compound  space group  system  method  remark  result
A-type samarium oxide  -  (0001) facet, film thickness 11.5 Å  PET-OMat-S (machine-learned potential)  -  surface energy γ 0.77 J m-2
In2AlAs3  C2  Hg substituting for In (site 3 of 3), 25% Hg  DFT-HSE06  -  calculated widest band gap in the vicinity of the Fermi level 0.659 eV; calculated energy gap between occupied and unoccupied states 0.000 eV
Cu5Si  Cm  -  HISS  -  DOS within ~0.4 eV of EF 0.210 states/eV per atom
rhombohedral yttrium scandium nitride (YSc₂N)  R3̄m, rhombohedral  neutral Y antisite on the Sc site, supercell size: 36 atoms, reference: pure elements  DFT-PBEsol  -  formation enthalpy 0.33 eV
tetragonal calcium silver phosphide (CaAg₄P₂)  P4₂/mnm, tetragonal  (0 0 1) facet, film thickness 6.1 Å  v2-sregTM  -  DOS within ~0.2 eV of EF 0.189 states/eV per atom
monoclinic calcium silver gallium nitride (Ca₂AgGaN)  P2₁/m, monoclinic  -  r2SCAN+SOC  -  DOS within ~0.2 eV of EF 0.297 states/eV per atom
hexagonal potassium copper selenide (KCuSe)  P6₃/mmc, hexagonal  neutral Cu antisite on the Se site, supercell size: 24 atoms, reference: pure elements  DFT-r2SCAN  doubtful  formation enthalpy 4.59 eV
TiMo3S6Se2  Pm  neutral Ti-on-Mo antisite (site 3 of 3), 24-atom cell  rVV10  -  DOS within ~0.4 eV of EF 0.602 states/eV per atom
rhombohedral titanium manganese selenide (Ti₄MnSe₈)  R3̄m, rhombohedral  Pb dopant on a Ti site (site 2 of 2), 1 in every 16 substituted  DFT-PBEsol  -  DOS within ~0.4 eV of EF 0.499 states/eV per atom; largest local magnetic moment (spin contribution) 4.033 Bohr magnetons
orthorhombic intermetallic WMo₂Ru₅  Fmm2, orthorhombic  neutral vacancy on the W sublattice, 32 atoms per supercell  DFT-r2SCAN  -  mean outward displacement of first-shell atoms from the defect site -0.021 Å; displacement d_max of the most displaced host atom 0.078 Å
trigonal intermetallic Ti₃MoAl₂  P3̄m1, trigonal  (101̄0) facet, film thickness 15.4 Å  DFT (LDA)  -  WF 4.12 eV
rhombohedral K₂H₆SnO₆  R3̄, rhombohedral  neutral vacancy on the H sublattice, 60 atoms per supercell  DFT-HSE06  -  calculated widest band gap in the vicinity of the Fermi level 3.417 eV; calculated energy gap between occupied and unoccupied states 3.417 eV; net spin magnetization integrated over the cell 1 Bohr magnetons; largest local magnetic moment (spin contribution) 0.816 Bohr magnetons